Calculated properties

- Cu_6/H:Si(100)-(2×1), each dimer atom singly H-capped, most stable structure located, not reacted with the substrate: HSE06+D3(BJ)//r2SCAN+rVV10 (remark: the same calculation in r2SCAN+rVV10 missed its lab check; an atom lies within the surface; includes the cost of raising sunken adatoms to the surface; rests on an intact structure that is metastable against reacting with the surface) energy per atom to break the cluster up completely into isolated adatoms on the surface 0.68 eV